Simulation summary

dissociation of adsorbed Al(N(CH3)3) into Al* and N(CH3)3* on W(110) by r2SCAN+rVV10//rev-vdW-DF2 (remark: this method puts whole depositions too far uphill) -> reaction energy with each species adsorbed separately 0.40 eV
methylated amorphous SiO2 with 2.8 Si-CH3/nm² and 1.4 OH/nm² (model of SiOCH), TiBr4 adsorbed, 1.45 nm² supercell by transition-state theory on ωB97M-V//r2SCAN+rVV10 (remark: not checked against measurements; one patch of a glass that a learned potential made; the slab may have a lower form) -> activation energy for molecular desorption from the Arrhenius equation at 250 °C 0.52 eV, log10 of the rate constant for non-dissociative desorption in s⁻¹ at 150 °C 11.3, log10 of the rate constant for non-dissociative desorption in s⁻¹ at 250 °C 12.5
(110)-oriented all-bcc W/Ta/W sandwich with a spacer of 2 Ta monolayers, stack given from the bottom up, maximum strain 2.7%, parallel close-packed rows by r2SCAN + Landauer transport (remark: this method missed its lab check on sharp joins of pure metals; an idealized interface) -> resistance-area product 1.09 fΩ m², mean electron reflection probability 46.6 %, ballistic Landauer conductance per unit area 0.4261 ×10¹⁵ S/m²
gaseous SnMe3(NHMe), name: trimethyl(methylamido)tin by binary-encounter-Bethe (BEB) theory on Hartree-Fock orbitals with an ωB97M-V threshold (remark: not checked against measurements) -> electron-impact ionisation rate coefficient for Maxwellian electrons at kT = 2 eV 5.8e-16 m³/s, electron-impact ionisation rate coefficient for Maxwellian electrons at kT = 3 eV 4.1e-15 m³/s, electron-impact ionisation rate coefficient for Maxwellian electrons at kT = 5 eV 2.5e-14 m³/s, electron-impact ionisation rate coefficient for Maxwellian electrons at kT = 10 eV 1.3e-13 m³/s
Ag5 Sr1 (space group P6/mmm) by r2SCAN + Boltzmann transport (remark: this method missed its lab check) -> electron mean free path in the a direction at 295 K, as the ρλ product over the electron-phonon resistivity 14.8 nm, electron mean free path λ along c at 295 K, from the ρλ product and the phonon-limited resistivity 17.8 nm, current-weighted electron mean free path along the a axis at 295 K 16.5 nm, current-weighted average electronic mean free path in the c direction at 295 K 17.7 nm
reaction Rh(EtCp)(chd)* + O* → Rh(cyclo[CH2CHCHCHCHCH])(EtCp)* + OH* on Rh(211), chd: 1,3-cyclohexadiene by rev-vdW-DF2 (remark: this method missed its lab check; the barrier may be too low, as DFT didn't follow the whole path; a much lower path may exist) -> reaction barrier referenced to the separately adsorbed reactants 1.76 eV
the gas-phase silylation AlH(CH3)2 + Si2Cl6 → AlH(SiCl3)(CH3) + SiCl3CH3 by PW6B95-D3(BJ)//ωB97X-D3(BJ) (remark: not checked against measurements) -> heat of reaction ΔH at 298 K -30.6 kJ/mol
reaction Cu(Cp)* + H* → Cu* + CpH* on Al-terminated θ-CuAl2(001) by r2SCAN+rVV10//rev-vdW-DF2 (remark: the same calculation in rev-vdW-DF2 missed its lab check; the saddle is only one stage's, and another may be higher; DFT didn't follow the whole path) -> reaction barrier referenced to the separately adsorbed reactants 0.88 eV
polar dissociation of an isolated SiClBr3 molecule to SiClBr2⁺ and Br⁻ by electron impact by PBE0-D3(BJ)//ωB97X-D3(BJ) (remark: not checked against measurements) -> thermochemical onset at 0 K 8.23 eV
IGZO (space group P2/m), S-on-O substitution, with an ordered cation distribution, O site with local environment 1 Ga + 3 In, mean neighbour distance 2.15 Å, net spin moment 1 μB when the charge is +1 and 0 μB when it is 0, in a metastable geometry when it is +1 by HSE06 (remark: one charge is never the lowest (negative U)) -> ε(+/0) − Ev 0.49 eV, Ec − ε(+/0) 2.53 eV
a single Ir adatom on Cu(100) under 1.5% of biaxial tension by transition-state theory on PBEsol with r2SCAN+rVV10's prefactor (remark: not checked against measurements) -> site-to-site jump frequency per path along the easiest direction at 25 °C 3.4e-09 s⁻¹, site-to-site jump frequency per path along the easiest direction at 100 °C 5.5e-05 s⁻¹, site-to-site jump frequency per path along the easiest direction at 250 °C 3.5 s⁻¹, site-to-site jump frequency per path along the easiest direction at 400 °C 1600 s⁻¹
gas-phase electron-impact dissociative ionization e + CoH(CO)2 → CoH(CO)⁺ + CO + 2e by r2SCAN-D4//ωB97X-D3(BJ) (remark: not checked against measurements; a ground state's spin is unsure) -> thermochemical onset at 0 K 9.97 eV
first intermediate in the aqueous cleavage of the Si-Si bond of Si(OH)2F-SiH3 (a cluster model of silicon) by HF2⁻, 3 further explicit waters, etchant at 1 mol/L, associative path; at this point: adduct by ωB97M-V/SMD//B3LYP-D4 -> Wiberg bond index of the Si–Si bond to the leaving group 0.87, partial charge on the central Si from IAO population analysis 1.60 e, net atomic charge of the leaving Si from IAO population analysis 0.27 e
β-silicon nitride (space group P63/m), Mg–vacancy defect pair (Mg_Si–V_N), charge +1, on the N site with 3 Si at 1.73 Å, atom: Mg with 3 N at 1.90 to 1.91 Å, part of the defect by HSE06 ΔSCF on r2SCAN geometries (remark: such values missed their lab check, which had only other elements; the frozen core may make Mg's shifts 10 to 20% too large) -> Mg 2p core-level binding energy shift relative to substitutional Mg on the Si site in charge state -2 2.80 eV
gaseous W(NtBu)2, name: bis(tert-butylimido)tungsten by B2GP-PLYP-D3(BJ)//ωB97X-D3(BJ) (remark: not checked against measurements) -> EA (vertical) 0.93 eV, adiabatic electron affinity (EA_a) 1.14 eV, vertical detachment energy of the anion 1.36 eV
CoCl2(10-14) facet, reaction Co(CH3CN)2* + 2 Cl* → Co vacancy + CoCl2(CH3CN)2(g) at a top Co atom (originally bonded to 5 Cl), 1.49 nm² surface cell by r2SCAN+rVV10 (remark: not checked against measurements) -> desorption energy (E_des) of the etch product 2.37 eV